Relaxed structures from a DFT study of C on P's site at the In core of the 30° Shockley partial in InP (F-43m)

They can include metastable forms and reference structures, such as a clean host or a free molecule. Learned potentials proposed many of the starting structures, and made any amorphous part.

The defect in the dipole's cell (CIn288P287, charge -1), relaxed in r2SCAN:
576
Lattice="22.3452 -20.4671 0.9988 21.172 20.4671 -0.9253 0 0 16.707" pbc="T T T"
P 13.003 9.803 -0.406
In 27.556 7.205 -0.253
P 27.515 9.766 -0.255
In 15.434 10.64 -0.275
In 29.909 10.634 -0.338
P 17.896 6.39 -0.227
P 25.146 6.366 -0.192
In 20.318 7.226 -0.19
P 20.286 9.782 -0.206
In 22.701 10.625 -0.201
P 15.465 13.199 -0.249
P 22.7 13.183 -0.161
In 17.888 14.047 -0.171
In 25.106 14.031 -0.197
In 25.23 3.807 -0.123
P 17.961 16.604 -0.075
P 25.131 16.588 -0.113
In 20.383 17.469 -0.054
In 15.862 0.445 0.034
In 22.95 0.41 0.025
P 13.523 -0.478 0.14
In 27.989 -2.966 0.243
In 30.359 0.313 0.19
In 13.549 -3.035 0.294
P 32.945 -3.68 0.388
In 11.176 -6.572 0.486
In 32.931 -6.257 0.497
P 11.227 -4.054 0.496
P 8.737 -7.288 0.622
In 6.347 -3.007 0.74
In 35.397 -2.907 0.847
P 6.394 -0.442 0.875
In 4.059 0.47 0.996
P 42.956 -0.439 1.103
In 40.556 0.421 1.173
P 4.409 3.006 1.247
P 35.529 -0.377 1.279
In 6.859 3.84 1.306
P 6.923 6.396 1.42
In 35.893 3.849 1.525
P 9.977 -0.637 1.633
P 35.958 6.411 1.561
In 9.36 7.221 1.615
P 11.893 2.926 1.718
P 33.506 3.048 1.697
In 31.146 7.275 1.706
P 31.13 9.826 1.734
In 11.792 10.7 1.661
In 14.304 3.833 1.844
P 14.244 6.391 1.763
P 28.764 6.373 1.828
P 16.654 9.791 1.824
In 26.316 10.617 1.842
In 28.853 3.806 1.88
P 21.527 6.375 1.905
In 16.671 7.234 1.852
In 23.943 7.217 1.896
P 23.905 9.775 1.885
In 19.075 10.635 1.881
P 19.091 13.193 1.92
P 26.307 13.176 1.877
In 21.506 14.044 1.937
C 31.297 -0.416 2.043
P 19.186 2.976 1.955
P 26.44 2.958 1.961
In 21.603 3.818 1.971
P 21.566 16.603 2.03
In 23.976 17.467 2.002
P 24.177 -0.442 2.112
In 12.246 0.414 2.143
In 19.353 0.426 2.134
In 26.589 0.394 2.076
P 16.948 -0.425 2.185
P 19.53 -17.484 2.302
In 21.933 -16.618 2.253
P 22.008 -14.058 2.337
In 24.423 -13.202 2.342
In 21.994 -6.393 2.338
P 21.927 -3.838 2.262
P 29.265 -3.781 2.342
In 17.102 -2.98 2.299
In 24.344 -2.992 2.268
In 31.594 -2.592 2.294
In 33.277 0.538 2.31
In 17.185 -13.208 2.4
P 17.197 -10.649 2.428
P 24.453 -10.642 2.371
In 19.604 -9.799 2.376
In 26.874 -9.783 2.416
P 19.581 -7.241 2.358
P 26.877 -7.223 2.382
In 14.751 -6.407 2.449
P 14.708 -3.848 2.409
In 29.301 -6.335 2.454
In 9.963 -3.104 2.478
P 31.728 -10.672 2.559
In 12.374 -9.827 2.569
P 12.357 -7.273 2.611
P 34.157 -7.195 2.594
In 7.534 -6.441 2.719
In 36.592 -6.38 2.823
P 7.56 -3.887 2.778
In 7.826 0.433 2.804
P 36.647 -3.826 2.917
In 39.089 -3 3.017
P 2.973 -0.439 3.103
P 39.33 -0.449 3.23
In 0.581 0.435 3.163
In 36.92 0.375 3.328
P 8.136 2.934 3.378
P 37.093 2.956 3.576
In 10.594 3.734 3.745
P 10.585 6.318 3.726
In 34.769 7.255 3.665
In 32.368 3.958 3.789
P 32.344 6.495 3.794
In 13.001 7.228 3.832
P 13.004 9.801 3.768
In 29.927 10.648 3.834
In 30.237 0.286 3.871
P 30.044 2.908 3.942
In 27.565 7.219 3.92
P 27.527 9.781 3.921
In 15.43 10.649 3.9
P 15.451 13.21 3.925
P 15.527 2.974 3.97
In 17.958 3.819 4.028
In 25.232 3.812 4.034
P 17.889 6.376 3.952
P 25.155 6.372 3.981
In 20.312 7.222 3.989
P 20.288 9.78 3.971
In 22.704 10.629 3.977
P 22.716 13.191 4.014
In 17.876 14.048 4.009
In 25.126 14.046 3.98
P 22.821 2.969 4.066
P 17.94 16.606 4.109
P 25.192 16.611 4.062
In 20.359 17.466 4.126
P 20.586 -0.437 4.21
P 27.79 -0.438 4.18
In 15.664 0.428 4.237
In 22.986 0.416 4.192
P 23.132 -17.473 4.338
In 25.55 -16.608 4.342
In 20.722 -2.989 4.345
In 18.308 -16.633 4.397
P 25.631 -14.05 4.434
In 20.792 -13.21 4.43
P 23.211 -7.24 4.433
In 18.377 -6.396 4.449
P 18.317 -3.84 4.38
P 25.567 -3.841 4.374
In 27.989 -2.977 4.399
P 13.223 -0.434 4.369
P 18.386 -14.068 4.475
In 28.055 -13.197 4.499
P 20.813 -10.649 4.462
P 28.096 -10.635 4.514
In 15.998 -9.805 4.527
In 23.227 -9.797 4.455
P 15.974 -7.251 4.52
In 25.633 -6.394 4.457
P 32.961 -3.656 4.462
In 13.476 -2.986 4.476
P 13.6 -10.665 4.623
In 30.522 -9.768 4.623
P 30.54 -7.198 4.559
In 32.946 -6.233 4.632
In 11.114 -6.364 4.673
P 11.058 -3.77 4.689
P 8.733 -7.262 4.798
In 6.434 -3 4.908
In 35.415 -2.961 5.014
P 6.739 -0.439 4.998
In 4.292 0.429 5.138
In 33.564 0.636 5.108
P 42.868 -0.44 5.288
In 40.469 0.426 5.361
P 4.446 2.984 5.413
P 35.822 -0.465 5.478
In 6.884 3.823 5.463
P 6.934 6.386 5.582
In 35.939 3.886 5.678
P 35.975 6.439 5.743
In 9.365 7.221 5.782
In 11.791 10.705 5.829
P 11.842 2.891 5.925
P 33.558 3.091 5.855
P 14.23 6.367 5.944
In 31.142 7.277 5.9
P 31.128 9.827 5.913
In 14.275 3.803 6.033
In 28.841 3.785 6.008
P 28.765 6.358 5.996
In 16.66 7.222 6.026
P 16.648 9.783 5.995
In 26.315 10.611 6.018
P 31.426 -0.389 6.136
P 19.194 2.976 6.129
P 26.428 2.964 6.13
In 21.611 3.818 6.146
P 21.53 6.374 6.081
In 23.945 7.213 6.069
P 23.905 9.771 6.061
In 19.072 10.629 6.056
P 19.093 13.188 6.09
P 26.3 13.168 6.061
In 21.508 14.044 6.107
P 21.573 16.603 6.192
In 23.982 17.476 6.159
P 16.971 -0.434 6.283
P 24.175 -0.442 6.297
In 19.369 0.425 6.271
In 26.582 0.409 6.251
In 21.916 -16.617 6.43
P 21.928 -3.836 6.448
In 24.345 -2.992 6.448
P 19.508 -17.482 6.476
P 21.999 -14.058 6.513
In 24.412 -13.197 6.519
P 24.447 -10.64 6.547
P 19.583 -7.236 6.542
In 21.996 -6.391 6.518
P 14.709 -3.858 6.535
P 29.265 -3.807 6.515
In 17.102 -2.988 6.455
In 31.698 -2.89 6.535
In 17.202 -13.194 6.576
P 17.203 -10.637 6.613
In 19.61 -9.793 6.557
In 26.87 -9.79 6.594
P 26.868 -7.232 6.558
In 14.757 -6.415 6.606
In 29.292 -6.361 6.627
In 12.105 0.406 6.565
P 31.729 -10.672 6.729
In 12.374 -9.834 6.704
P 12.359 -7.282 6.699
P 34.15 -7.188 6.754
In 7.528 -6.456 6.908
In 9.927 -3.103 6.918
In 36.586 -6.386 7.013
P 7.528 -3.907 7
P 36.637 -3.831 7.116
In 39.074 -2.989 7.203
P 3.001 -0.427 7.189
In 7.682 0.449 7.232
In 0.601 0.435 7.275
P 39.301 -0.437 7.461
In 36.901 0.453 7.597
P 8.091 2.969 7.58
P 9.933 -0.628 7.743
P 37.094 3.008 7.764
In 34.758 7.273 7.843
In 10.561 3.754 7.941
P 10.575 6.332 7.904
P 13.001 9.804 7.94
In 32.369 3.882 7.952
P 32.354 6.443 7.964
In 12.995 7.232 8.007
In 29.911 10.631 8.014
P 15.557 2.981 8.144
P 30.002 2.983 8.132
P 17.896 6.391 8.127
In 27.562 7.195 8.094
P 20.285 9.782 8.148
P 27.518 9.758 8.097
In 15.432 10.64 8.076
P 15.463 13.2 8.099
In 30.186 0.43 8.193
P 22.82 2.964 8.246
In 17.974 3.838 8.2
In 25.233 3.807 8.219
P 25.149 6.365 8.16
In 20.319 7.226 8.164
In 22.701 10.624 8.153
P 22.699 13.183 8.192
In 17.887 14.047 8.18
In 25.106 14.029 8.158
P 25.131 16.587 8.241
P 27.785 -0.438 8.35
P 17.961 16.604 8.273
In 20.383 17.469 8.298
P 20.548 -0.431 8.393
In 15.863 0.446 8.39
In 22.962 0.41 8.374
P 23.137 -17.475 8.502
In 25.558 -16.613 8.5
P 25.58 -3.837 8.549
In 20.706 -2.984 8.522
P 13.524 -0.478 8.495
In 18.322 -16.622 8.583
P 25.632 -14.056 8.599
In 20.797 -13.206 8.611
P 20.818 -10.647 8.64
In 23.232 -9.796 8.635
P 23.216 -7.239 8.611
In 18.364 -6.389 8.628
In 25.636 -6.391 8.634
P 18.296 -3.831 8.559
In 13.549 -3.035 8.648
In 28.006 -2.981 8.576
P 18.391 -14.06 8.655
In 28.06 -13.216 8.666
P 28.092 -10.652 8.689
In 15.983 -9.798 8.706
P 15.955 -7.239 8.701
P 30.529 -7.221 8.738
P 32.972 -3.732 8.709
P 13.574 -10.634 8.802
In 30.518 -9.79 8.8
In 11.177 -6.573 8.839
In 32.949 -6.306 8.829
P 11.227 -4.054 8.849
P 8.738 -7.291 8.975
In 6.346 -3.008 9.094
In 35.409 -2.923 9.198
P 6.393 -0.442 9.227
In 4.057 0.469 9.348
P 42.96 -0.439 9.454
In 40.562 0.424 9.519
P 35.61 -0.392 9.635
P 4.407 3.004 9.6
In 6.858 3.837 9.659
P 6.921 6.393 9.774
In 35.921 3.879 9.878
P 35.967 6.433 9.916
P 9.976 -0.638 9.987
In 9.359 7.216 9.969
In 11.794 10.685 10.015
P 11.893 2.926 10.071
P 33.519 3.119 10.053
P 14.242 6.393 10.116
In 31.15 7.272 10.06
P 31.132 9.823 10.087
In 14.303 3.836 10.198
In 28.84 3.806 10.249
P 28.768 6.371 10.186
In 16.67 7.234 10.205
P 16.651 9.791 10.176
P 23.907 9.773 10.238
In 19.073 10.635 10.234
In 26.319 10.609 10.195
P 26.308 13.171 10.231
P 19.19 2.976 10.308
P 26.434 2.962 10.318
In 21.609 3.817 10.326
P 21.53 6.373 10.259
In 23.946 7.214 10.25
P 19.089 13.193 10.273
In 21.504 14.044 10.29
P 31.247 -0.444 10.356
In 26.593 0.407 10.438
P 21.564 16.603 10.383
In 23.975 17.467 10.355
P 16.955 -0.423 10.539
P 24.185 -0.442 10.469
In 12.245 0.414 10.497
In 19.361 0.427 10.489
In 21.932 -16.62 10.605
P 21.931 -3.836 10.615
In 24.35 -2.993 10.621
P 19.527 -17.483 10.653
P 22.005 -14.061 10.69
In 24.42 -13.209 10.695
P 24.445 -10.65 10.725
In 19.609 -9.794 10.73
P 19.583 -7.237 10.711
P 26.857 -7.245 10.736
In 21.996 -6.391 10.691
P 29.232 -3.835 10.705
In 17.104 -2.978 10.652
In 31.652 -2.939 10.735
In 33.499 0.652 10.714
In 17.196 -13.197 10.754
P 17.201 -10.64 10.782
In 26.866 -9.801 10.768
In 14.752 -6.406 10.802
In 29.281 -6.388 10.808
P 14.709 -3.847 10.762
In 9.963 -3.105 10.832
P 31.726 -10.678 10.912
In 12.375 -9.826 10.923
P 34.16 -7.211 10.949
P 12.357 -7.273 10.964
In 7.534 -6.443 11.072
P 7.56 -3.888 11.131
In 36.595 -6.393 11.178
In 7.824 0.432 11.158
P 36.656 -3.836 11.27
In 39.101 -3.007 11.37
P 2.973 -0.439 11.457
In 0.581 0.435 11.518
P 39.368 -0.458 11.591
In 36.974 0.373 11.702
P 8.135 2.933 11.731
P 37.097 2.957 11.931
In 34.773 7.26 12.024
In 10.593 3.733 12.098
P 10.584 6.317 12.081
P 13 9.801 12.13
In 32.383 3.974 12.175
P 32.345 6.506 12.155
In 13 7.228 12.189
In 29.927 10.647 12.188
P 15.527 2.975 12.323
P 30.04 2.958 12.334
P 17.889 6.377 12.305
P 25.158 6.37 12.338
In 20.312 7.221 12.341
In 27.57 7.209 12.284
P 20.287 9.78 12.323
P 27.529 9.773 12.277
In 15.429 10.644 12.256
In 22.703 10.629 12.329
P 15.451 13.205 12.283
In 25.126 14.045 12.332
P 22.825 2.967 12.423
In 17.958 3.819 12.381
In 25.235 3.81 12.404
P 22.715 13.19 12.367
In 17.876 14.045 12.365
P 25.191 16.61 12.415
In 30.144 0.38 12.531
P 17.941 16.602 12.468
In 20.36 17.465 12.481
P 27.745 -0.453 12.569
P 20.596 -0.435 12.566
In 15.664 0.429 12.588
In 23 0.415 12.557
P 23.129 -17.474 12.692
In 25.549 -16.61 12.696
P 18.319 -3.839 12.733
P 25.567 -3.844 12.73
In 20.723 -2.988 12.698
P 13.223 -0.433 12.722
In 18.313 -16.632 12.753
P 18.388 -14.067 12.829
P 25.628 -14.054 12.788
In 20.794 -13.21 12.785
P 20.812 -10.649 12.817
In 23.227 -9.798 12.81
P 23.208 -7.242 12.788
In 18.379 -6.394 12.803
In 25.629 -6.397 12.814
In 13.476 -2.986 12.829
In 27.994 -2.994 12.777
In 28.053 -13.203 12.854
P 28.091 -10.643 12.869
In 16 -9.803 12.882
P 15.975 -7.249 12.874
P 30.532 -7.216 12.919
P 32.987 -3.723 12.883
P 13.602 -10.661 12.979
In 30.519 -9.785 12.981
In 11.114 -6.365 13.027
In 32.952 -6.301 13.011
P 11.058 -3.77 13.043
P 8.733 -7.263 13.152
In 6.434 -3.001 13.261
In 35.452 -2.97 13.373
P 6.738 -0.439 13.352
In 4.292 0.429 13.492
In 33.582 0.633 13.519
P 42.876 -0.442 13.648
In 40.48 0.426 13.731
P 35.845 -0.475 13.835
P 4.446 2.984 13.767
In 6.883 3.823 13.817
P 6.934 6.385 13.938
In 35.945 3.882 14.042
P 35.977 6.436 14.1
In 9.364 7.219 14.139
P 33.562 3.097 14.235
In 11.79 10.703 14.197
P 11.842 2.891 14.279
P 14.229 6.367 14.298
In 31.138 7.281 14.264
P 31.127 9.83 14.27
In 14.275 3.802 14.386
In 28.846 3.778 14.435
P 21.529 6.374 14.434
P 28.766 6.353 14.369
In 16.659 7.221 14.38
In 23.944 7.213 14.424
P 16.649 9.782 14.35
P 23.904 9.772 14.414
In 19.072 10.628 14.409
In 26.314 10.612 14.37
P 19.094 13.187 14.445
P 26.3 13.169 14.412
P 19.194 2.976 14.481
P 26.431 2.959 14.499
In 21.61 3.818 14.501
In 21.508 14.043 14.461
P 21.573 16.602 14.548
In 23.982 17.476 14.512
P 16.97 -0.435 14.635
P 31.475 -0.357 14.636
In 19.368 0.425 14.622
P 24.184 -0.44 14.67
In 26.598 0.406 14.673
P 19.51 -17.482 14.834
In 21.917 -16.617 14.786
P 21.926 -3.836 14.801
In 17.102 -2.988 14.808
In 24.341 -2.991 14.804
P 21.999 -14.058 14.868
In 17.203 -13.195 14.932
In 24.412 -13.197 14.874
P 24.447 -10.64 14.901
In 19.61 -9.793 14.911
In 26.87 -9.789 14.949
P 19.582 -7.236 14.897
P 26.868 -7.231 14.913
In 21.996 -6.391 14.874
P 14.709 -3.858 14.889
P 29.265 -3.802 14.887
In 31.698 -2.884 14.915
In 12.104 0.406 14.918
P 17.203 -10.638 14.967
In 14.757 -6.415 14.96
In 29.292 -6.358 14.986
P 31.728 -10.674 15.089
In 12.373 -9.834 15.06
P 12.359 -7.282 15.054
P 34.146 -7.189 15.144
In 7.527 -6.456 15.26
In 9.927 -3.103 15.272
In 36.587 -6.392 15.372
P 7.528 -3.906 15.352
P 36.64 -3.84 15.484
P 3.004 -0.427 15.545
In 39.076 -2.992 15.563
In 0.604 0.436 15.634
In 7.682 0.449 15.585
P 39.295 -0.44 15.821
P 8.091 2.969 15.934
In 36.888 0.436 15.979
P 9.933 -0.628 16.097
P 37.095 2.995 16.124
In 34.755 7.266 16.2
In 10.562 3.753 16.295
In 32.35 3.878 16.338
P 10.576 6.331 16.26
P 32.35 6.44 16.322
In 12.996 7.231 16.363
P 30.021 2.894 16.518
P 15.556 2.979 16.496
P 22.816 2.965 16.601
In 17.972 3.838 16.552
P 20.539 -0.432 16.746
P 27.864 -0.424 16.738
P 23.139 -17.474 16.857
In 18.32 -16.626 16.942
In 25.559 -16.611 16.854
P 18.294 -3.833 16.912
P 25.571 -3.837 16.901
In 20.703 -2.985 16.876
P 18.39 -14.064 17.01
P 25.633 -14.053 16.954
In 20.795 -13.208 16.966
In 28.061 -13.211 17.021
P 20.818 -10.648 16.995
P 28.094 -10.647 17.044
In 23.231 -9.796 16.99
P 23.217 -7.239 16.965
In 18.362 -6.391 16.982
In 25.638 -6.389 16.991
In 15.981 -9.801 17.06
P 15.954 -7.241 17.055
P 30.528 -7.21 17.095
P 13.573 -10.639 17.157
In 30.518 -9.78 17.157
